DFT results

r²SCAN gives V$_{2}$B (space group I4/mcm) a degree of current spin polarization (negative when minority-spin dominated) of 0.00 %, a smallest principal value of the plasma frequency tensor of 3.40 eV, an ω$_{p}$ (maximum over directions) of 5.17 eV, a ρλ product of 10.3 10⁻¹⁶ Ω m², a ρ × λ (best axis) of 6.6 10⁻¹⁶ Ω m² and a worst-axis ρλ product of 14.4 10⁻¹⁶ Ω m². r²SCAN+rVV10 gives Nb$_{3}$C$_{2}$ (space group P$\bar{3}$m1) a degree of current spin polarization (negative when minority-spin dominated) of 0.00 %, a v$_{F}$ (rms) of 4.17 10⁵ m/s, a smallest principal value of the plasma frequency tensor of 3.20 eV, a ρλ product of 12.3 10⁻¹⁶ Ω m², a ρ × λ (best axis) of 10.4 10⁻¹⁶ Ω m² and a worst-axis ρλ product of 19.1 10⁻¹⁶ Ω m². r²SCAN gives Ti2GaSi3 (space group Amm2) a degree of current spin polarization (negative when minority-spin dominated) of 0.00 %, a smallest principal value of the plasma frequency tensor of 2.70 eV, an ω$_{p}$ (maximum over directions) of 4.52 eV, a ρλ product of 21.2 10⁻¹⁶ Ω m², a ρ × λ (best axis) of 14.4 10⁻¹⁶ Ω m² and a worst-axis ρλ product of 29.5 10⁻¹⁶ Ω m². r²SCAN gives Pd$_{2}$AsTe (space group P2$_{1}$/c) a degree of current spin polarization (negative when minority-spin dominated) of 0.00 %, a smallest principal value of the plasma frequency tensor of 2.48 eV, an ω$_{p}$ (maximum over directions) of 4.06 eV, a ρλ product of 20.3 10⁻¹⁶ Ω m², a ρ × λ (best axis) of 13.9 10⁻¹⁶ Ω m² and a worst-axis ρλ product of 30.7 10⁻¹⁶ Ω m². r²SCAN gives Sc2SbTe (space group P63/mmc) a degree of current spin polarization (negative when minority-spin dominated) of 0.00 %, a smallest principal value of the plasma frequency tensor of 2.01 eV, an ω$_{p}$ (maximum over directions) of 3.59 eV, a ρλ product of 20.3 10⁻¹⁶ Ω m², a ρ × λ (best axis) of 16.1 10⁻¹⁶ Ω m² and a worst-axis ρλ product of 42.4 10⁻¹⁶ Ω m². r²SCAN+rVV10 gives Nb2AlB6 (space group P6/mmm) a degree of current spin polarization (negative when minority-spin dominated) of 0.00 %, a v$_{F}$ (rms) of 6.32 10⁵ m/s, a smallest principal value of the plasma frequency tensor of 4.97 eV, a ρλ product of 10.5 10⁻¹⁶ Ω m², a ρ × λ (best axis) of 9.2 10⁻¹⁶ Ω m² and a worst-axis ρλ product of 14.7 10⁻¹⁶ Ω m². r²SCAN+rVV10 gives 1T-MoS$_{2}$ (space group P$\bar{3}$m1) a degree of current spin polarization (negative when minority-spin dominated) of 0.00 %, a v$_{F}$ (rms) of 4.46 10⁵ m/s, a smallest principal value of the plasma frequency tensor of 1.96 eV, a ρλ product of 21.0 10⁻¹⁶ Ω m², a ρ × λ (best axis) of 16.0 10⁻¹⁶ Ω m² and a worst-axis ρλ product of 55.3 10⁻¹⁶ Ω m². r²SCAN+rVV10 predicts that AsBr6HgRb2 (space group Fm-3m, no. 225) has a degree of current spin polarization (negative when minority-spin dominated) of 0.00 %, a v$_{F}$ (rms) of 7.38 10⁵ m/s, a smallest principal value of the plasma frequency tensor of 2.80 eV, a ρλ product of 47.6 10⁻¹⁶ Ω m², a ρ × λ (best axis) of 47.6 10⁻¹⁶ Ω m² and a worst-axis ρλ product of 47.6 10⁻¹⁶ Ω m². r²SCAN predicts that IrZrGe (space group Pnma) has a degree of current spin polarization (negative when minority-spin dominated) of 0.00 %, a smallest principal value of the plasma frequency tensor of 2.54 eV, an ω$_{p}$ (maximum over directions) of 3.39 eV, a ρλ product of 18.9 10⁻¹⁶ Ω m², a ρ × λ (best axis) of 15.2 10⁻¹⁶ Ω m² and a worst-axis ρλ product of 24.7 10⁻¹⁶ Ω m². r²SCAN predicts that L12 Cu3Ag (space group Pm-3m) has a degree of current spin polarization (negative when minority-spin dominated) of 0.00 %, a smallest principal value of the plasma frequency tensor of 8.52 eV, an ω$_{p}$ (maximum over directions) of 8.52 eV, a ρλ product of 8.0 10⁻¹⁶ Ω m², a ρ × λ (best axis) of 8.0 10⁻¹⁶ Ω m² and a worst-axis ρλ product of 8.0 10⁻¹⁶ Ω m². r²SCAN predicts that InNi$_{2}$Zr$_{2}$ (space group P4/mbm) has a degree of current spin polarization (negative when minority-spin dominated) of 0.00 %, a smallest principal value of the plasma frequency tensor of 2.38 eV, an ω$_{p}$ (maximum over directions) of 4.98 eV, a ρλ product of 16.1 10⁻¹⁶ Ω m², a ρ × λ (best axis) of 8.3 10⁻¹⁶ Ω m² and a worst-axis ρλ product of 30.3 10⁻¹⁶ Ω m². r²SCAN predicts that V$_{5}$Se$_{4}$ (space group C2/m) has a degree of current spin polarization (negative when minority-spin dominated) of 0.00 %, a smallest principal value of the plasma frequency tensor of 0.11 eV, an ω$_{p}$ (maximum over directions) of 0.38 eV, a ρ × λ (best axis) of 702.6 10⁻¹⁶ Ω m², a v$_{F}$ (rms) of 1.73 10⁵ m/s and an a-axis plasma frequency of 0.12 eV.